HSE06 run on SnGe2 (I41/amd, No. 141), Al at the Sn position, substitution level 1/10 finished: energy of substitution = 0.14 eV
r2SCAN+D3(BJ) run on Zr7P4 (P-1), S substituting for P (site 4 of 4), 1 in 16 finished: energy of substitution = -0.17 eV
PET-OMat-S (machine-learned potential) run on Ni2Ge (P63/mmc, No. 194), As at the Ni position (11-fold site), substitution level 1/24 finished: energy of substitution = 2.43 eV
HSE06 run on PbZnBa (P63/mmc, No. 194), Cd at the Zn position, substitution level 1/8 (remark: doubtful: it includes the strain energy of another functional's geometry) finished: energy of substitution = -0.04 eV
SevenNet-l3i5+D3(BJ) (machine-learned potential) run on β-GaSe, Ta at the Se position, substitution level 1/16 finished: energy of substitution = 3.83 eV
PET-OMat-S (machine-learned potential) run on RuAl2 (Fddd), Mg substituting for Al, 1 in 16 finished: energy of substitution = 1.02 eV
r2SCAN+rVV10 run on AgC2N3 (Pnma, No. 62), Mg at the Ag position, substitution level 1/8 (remark: doubtful: it relaxed to a cell whose proportions differ from the given one's by over 8%) finished: energy of substitution = -2.01 eV
rev-vdW-DF2 run on W3TaS8 (Imm2, No. 44), Cl at the S position (site 4 of 4), substitution level 1/16 (remark: doubtful: it includes the strain energy of another functional's geometry) finished: energy of substitution = -0.13 eV
HSE06 run on Mg3SSe2 (Cc), Te substituting for S, 1 in 6 (remark: doubtful: it includes the strain energy of another functional's geometry) finished: energy of substitution = 1.23 eV
MACE-MPA-0 (machine-learned potential) run on CsCl-type RuV, Cu at the vanadium position, substitution level 1/16 finished: energy of substitution = -0.40 eV
r2SCAN run on Al3In2BAs6 (Cm, No. 8), Si at the In position (site 2 of 2), substitution level 1/6 finished: energy of substitution = 1.04 eV
SOGGA11 run on Cu4PdYb (F-43m, No. 216), Y at the Yb position, substitution level 1/4 finished: energy of substitution = -0.50 eV
HSE06 run on MnN (I4/mmm), Au substituting for Mn, 1 in 16 (remark: doubtful: the cell isn't fully relaxed) finished: energy of substitution = 5.56 eV
SG4 run on ZnHg2CdS4 (I-42m, No. 121), Cu at the Zn position, substitution level 1/4 finished: energy of substitution = 1.53 eV
r2SCAN run on V2CaO4 (Cmcm, No. 63), Cd at the vanadium position, substitution level 1/12 finished: energy of substitution = 3.02 eV
optB88-vdW run on PtMoHf2Si2 (Pmn21, No. 31), Zr at the Hf position (9-fold site), substitution level 1/8 (remark: doubtful: it includes the strain energy of another functional's geometry) finished: energy of substitution = -0.05 eV